Within r2SCAN meta-GGA, BiTiO3 [Pm-3m] (at 4 GPa) is found to have a density of states within about 0.2 eV of the Fermi level of 0.460 states/eV per atom.